{"compound": "ZnGeSiO5", "space_group": "Pnma", "method": "r²SCAN", "crystal density [g/cc]": 4.86, "energy above the lowest-energy combination of other phases [meV per atom]": 67, "E_coh per atom [eV atom⁻¹]": 5.20}
{"compound": "CoSe2", "space_group": "Pbca", "system": "(010) surface", "method": "r²SCAN", "surface energy per unit area [J m⁻²]": 0.44}